Simulation summary

According to PBEsol (partly with r2SCAN force constants) + T-matrix and Boltzmann transport, interstitial H in diamond cubic Si (Fd-3m) (charge -1, no free-carrier scattering) (remark: the same calculation in r2SCAN missed its lab check on dopants that give free carriers; from a small supercell, whose images affect the defect strongly) has a lattice thermal conductivity at 300 K for a defect concentration of 1 × 10¹⁷ cm⁻³ of 131 W m⁻¹ K⁻¹, a κ_L at 300 K with 1 × 10¹⁸ defects/cm³ of 130 W m⁻¹ K⁻¹, a lattice heat conductivity for 1 × 10¹⁹ defects per cubic centimeter at 300 K of 124 W m⁻¹ K⁻¹, a phonon thermal conductivity at 300 K and a defect density of 1 × 10²⁰ cm⁻³ of 98.9 W m⁻¹ K⁻¹ and a lattice thermal conductivity at 300 K for a defect concentration of 1 × 10²¹ cm⁻³ of 57.7 W m⁻¹ K⁻¹.

At the r2SCAN level, one impact of a neutral 25 eV He atom on bare W(100) (incident along the normal, on a line that passes 1.08 Å from W at the top and 1.44 Å from W 1.5 Å below the top, slab at 0 K, at the moment of the greatest force on the projectile) (remark: not checked against measurements; one trajectory, not a mean) shows a P.E. w.r.t. the resting slab and a non-interacting projectile of 17.62 eV.

At the r2SCAN level, a Ga atom (neighbours O at 1.81, 1.82 and 2.00 Å; nearest metal Ga at 2.65 Å; 2.53 Å from the defect) with the most spin in its sphere at an O vacancy holding one H (charge 0; as H on metal; the missing O was bonded to 2 Ga and 2 Zn; nearest metals Zn at 1.7 Å, Ga at 2.1 Å, Zn at 2.4 Å, Ga at 2.5 Å and Ga at 3.5 Å) in amorphous oxide of Ga and Zn in the atomic ratio 2:1 (remark: not checked against measurements; a learned potential made the glass; this method's Ga and In couplings were 30 to 70% too small in two measured radicals; the isotropic part lacks core polarization; this form is never the stable one in HSE06) shows a Ga-69 isotropic HFCC of 1597 MHz, a ⁶⁹Ga hyperfine tensor principal component with the smallest absolute value of 1534 MHz, a ⁶⁹Ga hyperfine coupling A_yy (intermediate-magnitude principal value) of 1541 MHz and a largest-magnitude principal component of the gallium-69 hyperfine interaction of 1715 MHz.

At the B2GP-PLYP-D3(BJ)//ωB97X-D3(BJ) level, gaseous CdMe2 (name: dimethylcadmium) (remark: not checked against measurements) shows an AIE of 8.48 eV.

According to HSE06 on r2SCAN geometries, a Zn atom (neighbours O at 1.88, 1.95, 1.96 and 2.27 Å; nearest metal Ga at 2.94 Å; 4.4 Å from the defect) at an O vacancy (charge +1; the missing O was bonded to 3 Ga; nearest metals Ga at 1.7 Å, Ga at 1.9 Å, Ga at 2.2 Å, Ga at 3.4 Å and Ga at 3.5 Å) in amorphous oxide with a metal composition of In:Ga:Zn = 1:3:2 (remark: not checked against measurements; a learned potential made the glass; the isotropic part lacks core polarization; this form is never the stable one in HSE06) has a ⁶⁷Zn isotropic hyperfine parameter A_iso of 5.7 MHz, a principal ⁶⁷Zn HFCC (smallest in magnitude) of 5.0 MHz, an intermediate-magnitude ⁶⁷Zn A-tensor principal component of 5.5 MHz and a largest-magnitude principal component of the zinc-67 hyperfine interaction of 6.5 MHz.

At the RPBE level, Y_Sc in L12 scandium trialuminide (remark: not checked against measurements) shows a trace of the relaxation volume tensor of 8.2 Å³, a rate of change of formation energy with (001) in-plane biaxial tensile strain of -67 meV/% and a ∂E_form/∂ε for [100] uniaxial loading with free lateral relaxation, tensile strain positive of -27 meV/%.

At the r2SCAN level, an O atom (bonded to 1 In, 1 Ga and 1 Zn at 1.80 to 2.18 Å) in amorphous InGaZnO4 (defect-free, quenched sample 1) (remark: such values missed their lab check; a learned potential made the glass) shows a ¹⁷O quadrupolar coupling constant C_Q of 4.64 MHz and an electric-field-gradient (EFG) asymmetry η of 0.16.

According to ωB97M-V//ωB97X-D3(BJ), gaseous TiCl4(NMe3) (name: tetrachloro(trimethylamine)titanium) (remark: not checked against measurements; far from the other functionals) has an adiabatic electron affinity of 2.89 eV and a vertical electron detachment energy of the anion of 3.29 eV.

At the RPBE//r2SCAN+rVV10 level, the removal of one surface atom as PdCl2(g) on bare Pd(110) following chlorine adsorption, 9.3 × 10¹⁴ cm⁻² Cl added (0.86 nm² cell) (remark: not checked against measurements; a rebuilt layer, which a real surface needn't reach; an upper bound; its electronic state is in doubt; r2SCAN+rVV10's magnetism here may be an artefact) shows a removal energy of the most easily removed site found, with surface species providing any ligands of 1.10 eV.

At the rev-vdW-DF2//r2SCAN+rVV10 level, NH2 adsorbed on a free monolayer of WS2 (coverage 0.72 per nm², intact) (remark: not checked against measurements) shows a binding energy to the surface (negative if bound) of -0.21 eV.

According to RPBE on r2SCAN+rVV10 geometries, a single K atom on freestanding graphene with a four-atom vacancy (one C atom and its three neighbours missing) (remark: not checked against measurements) has an activation energy for penetration of the sheet from the site where it lands of 3.73 eV.

According to r2SCAN+rVV10, the band of the C-H stretch of CH3 bonded to N (the higher in wavenumber of 2 such; 2 modes per cell) at the reacting site after the step N-H* + SiMe2(NMe2)2 → N-SiMe2(NMe2)* + HNMe2 on β-Si3N4(0001) with 6.0 NH2 and 6.0 NH per nm² (1.5 nm² cell) (remark: such values missed their lab check in r2SCAN+rVV10; the product may have lower forms) has a harmonic vibrational frequency of the band's lowest mode of 2979 cm-1 and a maximum harmonic wavenumber among the band's modes of 2998 cm-1.